DFT results

triclinic Ba3Te4O11 (P-1, triclinic)
functional: DFT-HSE06
calculated energy band gap: 4.5 eV

Lu2ZrO5 (Cmcm), start: r²SCAN
functional: GW (G₀W₀@r2SCAN)
calculated energy band gap: 6.2 eV

monoclinic Mg3Nb2O8 (C2/m, monoclinic)
functional: DFT-HSE06
calculated energy band gap: 5.9 eV

tetragonal Ba2AgScO4 (P4/mmm, tetragonal)
functional: DFT-HSE06
calculated energy band gap: 3.2 eV

orthorhombic UTaO5 (P222_1, orthorhombic)
functional: DFT-HSE06
calculated energy band gap: 3.2 eV

orthorhombic GeSeS (I2_12_12_1, orthorhombic)
functional: DFT-HSE06
calculated energy band gap: 2.7 eV

tetragonal SrTi2Bi2O (P4/mmm, tetragonal)
functional: DFT-r2SCAN
calculated energy band gap: 0.0 eV

triclinic Cu3AuAl4Te8 (P1, triclinic)
functional: DFT-HSE06
calculated energy band gap: 2.0 eV